{"compound": "gas-phase protonolysis TS for W(NH2)3F3 + NH3 → W(NH2)4F2 + HF", "system": "singlet-state reaction", "method": "ωB97X-D3(BJ)", "absolute value of the imaginary frequency [cm-1]": 423, "Hirshfeld partial charge summed over the first reactant's atoms [e]": -0.09}
{"compound": "gas-phase protonolysis TS for Ir(CH3O)F5 + CH3OH → Ir(CH3O)2F4 + HF", "system": "quartet path, step 2 of 2", "method": "ωB97X-D3(BJ)", "absolute value of the imaginary frequency [cm-1]": 134, "Hirshfeld partial charge summed over the first reactant's atoms [e]": -0.33, "sum of atomic spin populations over the first reactant": 1.99}
{"compound": "the transition state of the gas-phase protolysis Ga(C2H5)(OH)2 + H2O → Ga(OH)3 + C2H6", "system": "singlet path", "method": "ωB97X-D3(BJ)", "absolute value of the imaginary frequency [cm-1]": 1445, "Ga–H distance for the extra bond between the two reactants [Å]": 1.83, "Mayer bond index of the additional Ga–H bond joining the two reactants": 0.13, "Hirshfeld partial charge summed over the first reactant's atoms [e]": 0.02}
{"compound": "the transition state of the gas-phase abstraction Ir(acac)3 + OH → Ir(CH3C(O)CHC(CH2)O)(acac)2 + H2O", "system": "doublet path; acac: acetylacetonate", "method": "ωB97X-D3(BJ)", "absolute value of the imaginary frequency [cm-1]": 1295, "Hirshfeld partial charge summed over the first reactant's atoms [e]": 0.12, "sum of atomic spin populations over the first reactant": 0.37}
{"compound": "the transition state of the gas-phase ligand exchange Ta(CH3)3Cl2 + GeH4 → TaH(CH3)2Cl2 + GeH3CH3", "system": "singlet path", "method": "ωB97X-D3(BJ)", "absolute value of the imaginary frequency [cm-1]": 324, "Ta–Ge distance for the extra bond between the two reactants [Å]": 2.80, "Mayer bond index of the additional Ta–Ge bond joining the two reactants": 0.40, "Hirshfeld partial charge summed over the first reactant's atoms [e]": -0.11}
{"compound": "transition state for the oxidative addition reaction CoCl2 + H2O → CoH(OH)Cl2 in the gas phase", "system": "doublet-state reaction", "method": "ωB97X-D3(BJ)", "absolute value of the imaginary frequency [cm-1]": 904, "Hirshfeld partial charge summed over the first reactant's atoms [e]": -0.04, "sum of atomic spin populations over the first reactant": 0.97}
{"compound": "TS for the abstraction Ti(CH3)Cl3 + CH3 → Ti(CH3)Cl2 + CH3Cl in the gas phase", "system": "doublet-state reaction", "method": "ωB97X-D3(BJ)", "absolute value of the imaginary frequency [cm-1]": 767, "Ti–C distance for the extra bond between the two reactants [Å]": 3.81, "Mayer bond index of the additional Ti–C bond joining the two reactants": 0.19, "Hirshfeld partial charge summed over the first reactant's atoms [e]": -0.10, "sum of atomic spin populations over the first reactant": 0.45}
{"compound": "first TS of aqueous H2O2-mediated Ga-N bond oxidation in the GaN model cluster Ga(OH)2(H2O)-NH2", "system": "3 further explicit waters, etchant at 1 mol/L, multistep oxidation; at this point: Ga-O forms and 2 H transfers", "method": "B3LYP-D4/C-PCM", "absolute value of the imaginary frequency [cm-1]": 888}
{"compound": "transition state of the gas-phase ligand exchange Ru(CH2CHCH2)2(cod) + SiH2Cl2 → Ru(CH2CHCH2)(cod)Cl + SiH2ClCH2CHCH2", "system": "singlet path; cod: 1,5-cyclooctadiene", "method": "ωB97X-D3(BJ)", "absolute value of the imaginary frequency [cm-1]": 297, "Hirshfeld partial charge summed over the first reactant's atoms [e]": 0.13}
{"compound": "transition state of the gas-phase abstraction Cu(dmap)2 + CH3 → Cu(CH3N(CH3)CH2C(CH3)O)(dmap) + CH4", "system": "singlet path; dmap: 1-dimethylamino-2-propoxide", "method": "ωB97X-D3(BJ)", "remark": "spin-contaminated", "absolute value of the imaginary frequency [cm-1]": 1079, "Hirshfeld partial charge summed over the first reactant's atoms [e]": 0.06, "first-reactant net spin population, absolute value": 0.60}
{"compound": "the transition state of the gas-phase ligand exchange MoCp2Cl2 + AlCl3 → MoCpCl3 + AlCpCl2", "system": "singlet path, step 2 of 2", "method": "ωB97X-D3(BJ)", "remark": "spin-contaminated", "absolute value of the imaginary frequency [cm-1]": 74, "Mo–Cl distance for the extra bond between the two reactants [Å]": 3.26, "Mayer bond index of the additional Mo–Cl bond joining the two reactants": 0.18, "Hirshfeld partial charge summed over the first reactant's atoms [e]": 0.15, "first-reactant net spin population, absolute value": 0.04}
{"compound": "transition state of the gas-phase oxidative addition Ir(hfac)(CO)2 + CH4 → IrH(hfac)(CH3)(CO)2", "system": "singlet path; hfac: hexafluoroacetylacetonate", "method": "ωB97X-D3(BJ)", "absolute value of the imaginary frequency [cm-1]": 955, "Hirshfeld partial charge summed over the first reactant's atoms [e]": -0.07}